Computed values

Task: estimate the r2SCAN result for Co3S4 [Fd-3m].
Answer: density of states within about 0.4 eV of the Fermi level 0.674 states/eV per atom

Task: estimate the PBEsol result for yttrium boride (YB₆) [Pm3̄m].
Answer: density of states within about 0.4 eV of the Fermi level 0.120 states/eV per atom

Q: What does r2SCAN give for a N atom occupying a C lattice site (N_C) in Si₃C [P3m1] (1 in 9)?
A: The density of states within about 0.4 eV of the Fermi level is 0.202 states/eV per atom.

Q: What does r2SCAN+rVV10 give for TaNSe [P2₁/c]?
A: The density of states within about 0.4 eV of the Fermi level is 0.110 states/eV per atom.

Q: What does PBE give for a neutral Mo-on-Nb antisite defect (Mo_Nb) in niobium molybdenum boride (NbMoB₄) [P6/mmm] (24-atom cell)?
A: The density of states within about 0.4 eV of the Fermi level is 0.411 states/eV per atom.

Q: What does PBE give for the Ni-Pt compound Ni₇Pt [Fm3̄m]?
A: The density of states within about 0.4 eV of the Fermi level is 1.528 states/eV per atom, the spin polarisation near the Fermi level is -64.60 % and the largest spin moment on one atom is 0.802 μB.

Task: estimate the r2SCAN+rVV10 result for the La-Ac compound LaAc [P4/mmm].
Answer: density of states within about 0.4 eV of the Fermi level 1.552 states/eV per atom

Task: estimate the PBEsol result for W substituting for Ta in TiTaAl6 [P4/mmm] (1 in 4).
Answer: density of states within about 0.4 eV of the Fermi level 0.291 states/eV per atom